Computed values

We ran rev-vdW-DF2 on AlH3(N(CH3)3) adsorbed on Al-terminated γ-TiAl(110) precovered with 17.5 Al per nm² (1.37 nm² cell) and found that its net Bader charge on the adsorbate is -0.95 e, its work function change on adsorption is -1.33 eV and its highest harmonic wavenumber of the adsorbate is 3047 cm-1.
When CH2 adsorbed on Ru(0001) precovered with 1.3 dmbd per nm² (1.59 nm² cell, dmbd: 2,3-dimethylbutadiene) is calculated with rev-vdW-DF2, the net Bader charge on the adsorbate is -0.48 e, the work function change on adsorption is -0.05 eV and the highest harmonic wavenumber of the adsorbate is 2945 cm-1.
When IrCl(CO)$_{3}$ on Si-terminated IrSi(011) (cell axes b < a < c) pre-covered with 7.6 I/nm² (1.57 nm² cell) is calculated with rev-vdW-DF2, the net Bader charge on the adsorbate is -0.07 e, the work function change on adsorption is 0.06 eV and the highest harmonic wavenumber of the adsorbate is 2105 cm-1.
When trisilylamine adsorbed on bare β-Si3N4(0001) (coverage 0.67 per nm², intact) is calculated with r2SCAN+rVV10 (remark: the surface is metastable, as it has a lower form; at best metastable, as a reacted form is lower in r2SCAN+rVV10), the net Bader charge on the adsorbate is -0.06 e and the vacuum level shift on adsorption is -0.99 eV.
We ran rev-vdW-DF2 on H$_{2}$ on Si-precovered (8.9 nm⁻²), Si-terminated Mo$_{3}$Si(110) (1.35 nm² cell) and found that its net Bader charge on the adsorbate is -0.01 e, its work function change on adsorption is -0.01 eV and its highest harmonic wavenumber of the adsorbate is 4257 cm-1.
We ran rev-vdW-DF2 on O$_{2}$_ad on the iridium (111) facet already bearing Cp ligands at a surface density of 1.9 nm⁻² (1.61 nm² cell) (remark: an adsorbed state may be short-lived; the layer has a lower arrangement that the search missed) and found that its net Bader charge on the adsorbate is -0.79 e, its work function change on adsorption is 0.15 eV and its highest harmonic wavenumber of the adsorbate is 646 cm-1.
We ran r2SCAN+rVV10 on pyridine adsorbed on α-cristobalite SiO2(101) with 4.9 Cl per nm² (coverage 0.61 per nm², intact) and found that its net Bader charge on the adsorbate is 0.01 e and its vacuum level shift on adsorption is -0.40 eV.
When CH3 adsorbed on Mo(321) precovered with 9.0 CO per nm² (1.11 nm² cell) is calculated with rev-vdW-DF2 (remark: the layer has a lower arrangement that the search missed; the search may have missed a lower arrangement of the layer), the net Bader charge on the adsorbate is -0.40 e, the work function change on adsorption is -0.22 eV and the highest harmonic wavenumber of the adsorbate is 2902 cm-1.
When SiH2(NHtBu)2 adsorbed on chlorinated rutile TiO2(110), with 2.6 terminal Cl and 2.6 bridging Cl per nm² (coverage 0.44 per nm², intact) is calculated with r2SCAN+rVV10 (remark: at best metastable, as a reacted form is lower in r2SCAN+rVV10; a bond of the surface opens), the net Bader charge on the adsorbate is 0.16 e and the vacuum level shift on adsorption is -0.47 eV.
We ran rev-vdW-DF2 on HCN on Si-precovered (7.9 nm⁻²), Si-terminated TaSi$_{2}$(10-12) (1.53 nm² cell) and found that its net Bader charge on the adsorbate is -1.70 e, its work function change on adsorption is -0.08 eV and its highest harmonic wavenumber of the adsorbate is 2984 cm-1.
When SiHMe3 adsorbed on fluorinated rutile SnO2(110), with 4.7 terminal F and 4.7 bridging F per nm² (coverage 0.78 per nm², intact) is calculated with r2SCAN+rVV10 (remark: at best metastable, as a reacted form is lower in r2SCAN+rVV10), the net Bader charge on the adsorbate is 0.24 e and the vacuum level shift on adsorption is -1.08 eV.
When SiH3(NMe2) adsorbed on bare IrO$_{2}$(110) (coverage 0.83 per nm², intact) is calculated with r2SCAN+rVV10 (remark: partly dissociated, with a bond stretched by over 18%; the thin slab distorts; at best metastable, as a reacted form is lower in r2SCAN+rVV10), the net Bader charge on the adsorbate is 0.70 e and the work function change on adsorption is -0.98 eV.